Crystal; Space group; Case; Theory; Remark; ω_max(Γ) [cm^-1]
ZrAl; P4/mmm; -; PBEsol; without LO-TO splitting; 285
Pt2TaSi; Pmc21; -; PET-OMAD-S (machine-learned potential); without LO-TO splitting; 344
TaC; Fm-3m; in the VC lattice; PBEsol; without LO-TO splitting; 814
cubic WO3; -; +0.8% (001) biaxial strain; PBEsol; without LO-TO splitting; 579
ZnSiN2; R3m; -; PET-MAD-S 1.6 (machine-learned potential); without LO-TO splitting; 1013
ordered Hf0.5Ti0.5O2; P2_1/c; -; PET-MAD-S 1.6 (machine-learned potential); without LO-TO splitting; 796
cotunnite (PbCl2); Pnma; -; PBEsol; without LO-TO splitting; 219
CdZn3S3Se; P3m1; +4.5% biaxial strain in the (0001) plane, other dimensions held; PET-OMat-S (machine-learned potential); without LO-TO splitting; 295
GeS; -; two-dimensional crystal, in the GeSe lattice; PBE; without LO-TO splitting; 343
K2ClBr; P4/mmm; at 4.5 GPa; PBE; without LO-TO splitting; 192
ordered In0.5Ga0.5As; P3m1; -0.75% (11-20) biaxial strain; PBEsol; without LO-TO splitting; 247
Al2Cu; I4/mmm; at a pressure of 9 GPa; EAM (force field); without LO-TO splitting; 356
ZrWN2; P-6; -; SevenNet-l3i5 (machine-learned potential); without LO-TO splitting; 663
LaScAl2O6; I-42m; -; PBEsol; without LO-TO splitting; 763
InGaZnO4; R3m; +2.4% (0001) biaxial strain; PET-OMat-S (machine-learned potential); without LO-TO splitting; 599
CdHgSTe; P3m1; +0.5% axial strain in the [0001] direction; PBE; without LO-TO splitting; 240
ordered Ga0.5Al0.5P; Cm; -0.8% (001) biaxial strain; PBEsol; without LO-TO splitting; 445
L12 Pd3Fe; Pm-3m; -; MACE-MPA-0 (machine-learned potential); without LO-TO splitting; 207
Zr3Si3N8; C2; -; PET-OMAD-S+D3(BJ) (machine-learned potential); without LO-TO splitting; 932
ordered WS1.75Se0.25; P3m1; +2.4% biaxial (0001) strain at constant perpendicular cell length; PBE+D3(BJ); without LO-TO splitting; 422
SnO; Pmn2_1; -0.5% axial strain in the [001] direction; PBE+D3(BJ); without LO-TO splitting; 461
PtCuAl; F-43m; -; PET-OMat-S (machine-learned potential); without LO-TO splitting; 257
TaN; P63/mmc; -; rev-vdW-DF2; without LO-TO splitting; 666
MoSTe; R3m; -0.8% (0001) biaxial strain; rev-vdW-DF2; without LO-TO splitting; 406